DFT results

Q: What does mBJ give for orthorhombic PtCs2S2 (space group Immm)?
A: The m_h* (harmonic average over directions) is 1.282 m0.